- KCr5Se8 [C2/m], neutral Se self-interstitial, 28-atom cell, from the pure elements: MACE-MPA-0 (machine-learned potential) ΔE_f 1.46 eV
- Zr2Ir3PtSi4 [P-4m2], neutral antisite Pt on the Ir sublattice (5-fold site), 30-atom cell, from the pure elements: PBEsol ΔE_f -0.16 eV
- Ni4AlGe [Pmc21], neutral Ge vacancy, 24-atom cell, from the pure elements: r2SCAN ΔE_f 2.50 eV
- LaYSc6 [P-6m2], neutral Y self-interstitial, 24-atom cell, from the pure elements: r2SCAN ΔE_f 1.32 eV